Calculations on orthorhombic Fe3NiB2 in Fmm2 with PBEsol yield an atomic volume of 8.7 A^3/atom.
With r2SCAN, we obtain for the (101) surface of Ba4Sr4Ca5 in I4/m (5.5 Å film) an E_vac − E_F of 2.34 eV.